[r²SCAN] low-density amorphous InGaZnO4 (5.53 g/cm³), Zn atom (bonded to 4 O at 1.90 to 2.07 Å), quenched sample no. 6, free of defects (remark: such values missed their lab check; a learned potential made the glass): C_Q(⁶⁷Zn) = -26.6 MHz, quadrupolar asymmetry parameter η_Q = 0.34
[r²SCAN] amorphous indium gallium zinc oxide with an atomic ratio of In:Ga:Zn = 1:3:6, Zn atom (bonded to 5 O; 3.81 Å from the defect) at an O vacancy holding one H (charge +1; as H on metal; the missing O was bonded to 1 In, 1 Ga and 2 Zn; nearest metals Ga at 1.9 Å, Zn at 2.0 Å, Zn at 2.4 Å, In at 2.8 Å and Zn at 3.6 Å) (remark: such values missed their lab check; a learned potential made the glass; the sign means little, as η is near 1): C_Q(⁶⁷Zn) = -8.1 MHz, quadrupolar asymmetry parameter η_Q = 0.98
[LAK on r2SCAN geometries] amorphous indium gallium zinc oxide with an atomic ratio of In:Ga:Zn = 2:1:2, Zn atom (bonded to 4 O; 2.79 Å from the defect) at interstitial H (charge -1; as a hydroxyl; nearest metals In at 2.6 Å, In at 2.6 Å, Zn at 2.7 Å, Zn at 2.8 Å and Zn at 3.0 Å) (remark: such values missed their lab check; a learned potential made the glass; it may ionize in a larger cell; metals trap two of the electrons, and in HSE06 such forms are almost never as stable as charge +1; includes a lasting rearrangement of the glass): C_Q(⁶⁷Zn) = 42.3 MHz
[r²SCAN] amorphous indium gallium zinc oxide with an atomic ratio of In:Ga:Zn = 3:1:2, Zn atom (bonded to 4 O; 3.98 Å from the defect) at an O vacancy (charge +2; the missing O was bonded to 1 In, 1 Ga and 2 Zn; nearest metals Zn at 2.0 Å, Zn at 2.3 Å, In at 2.6 Å, Ga at 2.6 Å and In at 3.3 Å) (remark: such values missed their lab check; a learned potential made the glass): C_Q(⁶⁷Zn) = 19.3 MHz, quadrupolar asymmetry parameter η_Q = 0.61
[LAK on r2SCAN geometries] amorphous In-Ga-Zn oxide (In:Ga:Zn = 2:2:1), Zn atom (bonded to 5 O; 3.14 Å from the defect) at interstitial H (charge +1; as a hydroxyl; nearest metals Ga at 2.5 Å, Zn at 2.6 Å, In at 2.8 Å, In at 2.8 Å and In at 3.0 Å) (remark: such values missed their lab check; a learned potential made the glass): C_Q(⁶⁷Zn) = 8.8 MHz
[HSE06 on r2SCAN geometries] amorphous Ga-Zn oxide (Ga:Zn = 1:1), Zn atom (bonded to 4 O; 2.03 Å from the defect) at an O vacancy (charge +2; the missing O was bonded to 1 Ga and 3 Zn; nearest metals Zn at 2.0 Å, Zn at 2.3 Å, Zn at 2.5 Å, Ga at 3.2 Å and Ga at 3.2 Å) (remark: such values missed their lab check; a learned potential made the glass; includes a lasting rearrangement of the glass): C_Q(⁶⁷Zn) = 52.7 MHz
[LAK on r2SCAN geometries] amorphous indium gallium zinc oxide with an atomic ratio of In:Ga:Zn = 1:1:2, Zn atom (bonded to 4 O; 2.94 Å from the defect) at an O vacancy holding one H (charge +1; as H on metal; the missing O was bonded to 1 In and 2 Zn; nearest metals Zn at 1.8 Å, In at 2.0 Å, Zn at 2.8 Å, Zn at 2.9 Å and Zn at 3.0 Å) (remark: such values missed their lab check; a learned potential made the glass): C_Q(⁶⁷Zn) = -20.4 MHz
[HSE06 on r2SCAN geometries] amorphous indium gallium zinc oxide with an atomic ratio of In:Ga:Zn = 4:2:3, Zn atom (bonded to 4 O at 1.90 to 2.35 Å), quenched sample no. 4, free of defects (remark: such values missed their lab check; a learned potential made the glass): C_Q(⁶⁷Zn) = 31.0 MHz
[LAK on r2SCAN geometries] amorphous indium gallium zinc oxide with an atomic ratio of In:Ga:Zn = 2:1:3, Zn atom (bonded to 5 O; to 4 O without the defect; 2.46 Å from the defect) at interstitial H (charge -1; as a hydroxyl; nearest metals Ga at 2.4 Å, Zn at 2.5 Å, Zn at 2.5 Å, In at 2.5 Å and Zn at 2.6 Å) (remark: such values missed their lab check; a learned potential made the glass; it may ionize in a larger cell; metals trap two of the electrons, and in HSE06 such forms are almost never as stable as charge +1; includes a lasting rearrangement of the glass; the sign means little, as η is near 1): C_Q(⁶⁷Zn) = -21.4 MHz
[r²SCAN] amorphous indium gallium zinc oxide with an atomic ratio of In:Ga:Zn = 3:2:1, Zn atom (bonded to 4 O; 2.64 Å from the defect) at interstitial H (charge +1; as a hydroxyl; nearest metals Ga at 2.4 Å, In at 2.6 Å, Zn at 2.6 Å, Ga at 2.8 Å and In at 3.1 Å) (remark: such values missed their lab check; a learned potential made the glass): C_Q(⁶⁷Zn) = 20.6 MHz, quadrupolar asymmetry parameter η_Q = 0.10
[LAK on r2SCAN geometries] amorphous indium gallium zinc oxide with an atomic ratio of In:Ga:Zn = 1:3:2, Zn atom (bonded to 5 O; to 4 O without the defect; 3.69 Å from the defect) at an O vacancy holding one H (charge -1; as H on metal; the missing O was bonded to 1 In, 1 Ga and 1 Zn; nearest metals Zn at 1.8 Å, In at 2.3 Å, Ga at 2.8 Å, Zn at 3.2 Å and Ga at 3.5 Å) (remark: such values missed their lab check; a learned potential made the glass; metals trap two of the electrons, and in HSE06 such forms are almost never as stable as charge +1; includes a lasting rearrangement of the glass): C_Q(⁶⁷Zn) = 15.4 MHz
[r²SCAN] amorphous indium gallium zinc oxide with an atomic ratio of In:Ga:Zn = 1:1:4, Zn atom (bonded to 4 O; 3.69 Å from the defect) at an O vacancy holding one H (charge -1; as H on metal; the missing O was bonded to 4 Zn; nearest metals Zn at 1.1 Å, Zn at 1.6 Å, Zn at 2.2 Å, Zn at 3.2 Å and Zn at 3.3 Å) (remark: such values missed their lab check; a learned potential made the glass; metals trap two of the electrons, and in HSE06 such forms are almost never as stable as charge +1; includes a lasting rearrangement of the glass): C_Q(⁶⁷Zn) = -22.9 MHz, quadrupolar asymmetry parameter η_Q = 0.31
[r²SCAN] amorphous indium gallium zinc oxide with an atomic ratio of In:Ga:Zn = 5:1:6, Zn atom (bonded to 5 O; 2.93 Å from the defect) at interstitial H (charge -1; as a hydroxyl; nearest metals Zn at 2.1 Å, In at 2.4 Å, Zn at 2.5 Å, Zn at 2.6 Å and Zn at 2.9 Å) (remark: such values missed their lab check; a learned potential made the glass; the structure isn't a minimum in HSE06; it may ionize in a larger cell; metals trap two of the electrons, and in HSE06 such forms are almost never as stable as charge +1; includes a lasting rearrangement of the glass; the sign means little, as η is near 1): C_Q(⁶⁷Zn) = -17.6 MHz, quadrupolar asymmetry parameter η_Q = 0.90
[HSE06 on r2SCAN geometries] amorphous indium gallium zinc oxide with an atomic ratio of In:Ga:Zn = 2:1:1, Zn atom (bonded to 5 O; to 4 O without the defect; 3.79 Å from the defect) at an O vacancy (charge 0; the missing O was bonded to 3 In and 1 Zn; nearest metals Zn at 1.7 Å, In at 2.1 Å, In at 2.1 Å, In at 2.6 Å and In at 3.5 Å) (remark: such values missed their lab check; a learned potential made the glass): C_Q(⁶⁷Zn) = 17.4 MHz
[r²SCAN] amorphous In-Zn oxide (In:Zn = 2:1), Zn atom (bonded to 5 O at 1.94 to 2.26 Å), defect-free, quenched sample 1 (remark: such values missed their lab check; a learned potential made the glass): C_Q(⁶⁷Zn) = 21.3 MHz, quadrupolar asymmetry parameter η_Q = 0.46
[r²SCAN] amorphous In-Zn-O with In:Zn = 1:3, Zn atom (bonded to 4 O; 3.70 Å from the defect) at an O vacancy holding one H (charge -1; as H on metal; the missing O was bonded to 1 In and 3 Zn; nearest metals Zn at 1.5 Å, Zn at 1.8 Å, In at 2.0 Å, Zn at 2.5 Å and Zn at 3.1 Å) (remark: such values missed their lab check; a learned potential made the glass; it may ionize in a larger cell; metals trap two of the electrons, and in HSE06 such forms are almost never as stable as charge +1): C_Q(⁶⁷Zn) = 21.9 MHz, quadrupolar asymmetry parameter η_Q = 0.19
[LAK on r2SCAN geometries] amorphous indium gallium zinc oxide with an atomic ratio of In:Ga:Zn = 5:1:3, Zn atom (bonded to 4 O at 1.90 to 2.47 Å), quenched sample no. 2, free of defects (remark: such values missed their lab check; a learned potential made the glass): C_Q(⁶⁷Zn) = 41.6 MHz
[LAK on r2SCAN geometries] amorphous In-Zn-O with In:Zn = 5:1, Zn atom (bonded to 5 O; 2.90 Å from the defect) at interstitial H (charge -1; as H on metal; nearest metals In at 1.9 Å, In at 1.9 Å, Zn at 2.8 Å, Zn at 2.9 Å and In at 3.1 Å) (remark: such values missed their lab check; a learned potential made the glass; usually not the lowest form at this charge; includes a lasting rearrangement of the glass): C_Q(⁶⁷Zn) = -21.5 MHz
[LAK on r2SCAN geometries] amorphous In-Zn oxide (In:Zn = 1:2), Zn atom (bonded to 4 O; to 5 O without the defect; 3.96 Å from the defect) at an O vacancy holding one H (charge +1; as H on metal; the missing O was bonded to 1 In and 3 Zn; nearest metals Zn at 1.6 Å, Zn at 2.3 Å, In at 2.3 Å, Zn at 2.9 Å and Zn at 3.6 Å) (remark: such values missed their lab check; a learned potential made the glass; includes a lasting rearrangement of the glass): C_Q(⁶⁷Zn) = 17.0 MHz
[HSE06 on r2SCAN geometries] amorphous In-Ga-Zn oxide (In:Ga:Zn = 1:2:1), Zn atom (bonded to 4 O at 1.87 to 2.15 Å), defect-free, quenched sample 4 (remark: such values missed their lab check; a learned potential made the glass): C_Q(⁶⁷Zn) = -39.5 MHz